NiAs-type rhodium monotelluride, compare: structure by LDA against the same structure → LDA energy above the lower-energy polymorph in the trial report 55 meV/atom